DFT results

Hf6IrSb2 in P31m was studied in r2SCAN meta-GGA, where its density of states within about 0.4 eV of the Fermi level equals 0.566 states/eV per atom.

BiSO3F(010) in P2_1/m (d_slab = 14.2 Å) was studied in HSE12+SOC, where its calculated smallest direct gap equals 3.679 eV.

A neutral vacancy on the Al sublattice (7-fold site) in LaY2Cu2Al7 in C2/m (36-atom supercell, elemental reference states) was studied in HSE06 hybrid DFT (remark: doubtful: it includes the strain energy of another functional's geometry), where its formation energy equals 2.25 eV.

Within HSEsol, Mn on the Fe site in Sr3HfFe2O9 in P-3m1 (on 1 of 6 sublattice sites) is found to have a calculated widest gap near the Fermi level of 0.757 eV and a net spin moment of the cell of 23 μB.

HfTiCrIr in I4/mmm was studied in AM05, where its volume equals 15.1 Å³ per atom.

A neutral Ga-on-Fe antisite in Y3Fe4Ga4 in I-42m (33-atom cell, from the pure elements) was studied in DFT (PBEsol), where its formation energy equals -0.21 eV.

MgScNiCu(110) in F-43m (d_slab = 8.8 Å) was studied in DFT (PBEsol), where its calculated band gap equals 0.00 eV.

Within DFT (PBEsol), Nb5WSn2 in P-4m2 is found to have a density of states within about 0.4 eV of the Fermi level of 0.969 states/eV per atom.